Computed values

- ZrW2 (Fd-3m), -0.5% biaxial strain in the (110) plane: DFT-PBE D(E) averaged from about 0.2 eV below to about 0.2 eV above E$_{F}$ 0.459 states/eV per atom